Simulation summary

Formula & Symmetry & Functional & n-type PF_max at 900 K (AMSET, best axis) [μW/(cm K²)] & Electrical conductivity at an electron concentration of 10¹⁹ cm⁻³ and 900 K (AMSET) [S/cm] & Electron mobility at n = 10¹⁹ cm⁻³ and 900 K (AMSET) [cm²/(V s)] \\
\hline
Zn$_4$TeSe$_3$ & R3m & AMSET without the carriers' screening of phonons (r2SCAN's bands fitted to HSE06's, with spin-orbit coupling) & 5.7 & 127 & 79 \\